Simulation summary

According to hybrid DFT (HSE06), Hf5Ru4Co (P4/mmm, tetragonal) has a volume of 17 Å³/atom. According to DFT-LDA, SrAlBi2 (P4/mmm) has a lowest optical phonon at the zone centre (negative if imaginary) of -54.48 cm⁻¹. At the DFT (r2SCAN) level, BaAlBr6 (Fm-3m, cubic) (at 6 GPa) shows a density of states within about 0.2 eV of the Fermi level of 0.976 states/eV per atom. According to DFT (r2SCAN), KNaSr2Cl6 (R3, rhombohedral) (-2.4% biaxial strain in the (10-10) plane) has an energy relative to the unstrained cell of 3.498 meV/atom and a mean in-plane stress, positive in tension of -0.656 GPa.